Calculated properties

We ran r²SCAN on Sn segregant at the Ti-terminated Rh(111)/TiN(111) coincidence interface (1 solute per 1.00 nm², 16:13 surface unit cell match, twist angle 13.9°, TiN strain -0.4% and -0.4%) (remark: not checked against measurements; an idealized interface, with no sites tried inside the TiN; the conductor would break within itself first) and found that its free-surface segregation energy from a substitutional site in bulk Rh (negative if bound) (solute on the TiN fracture surface) is -0.22 eV.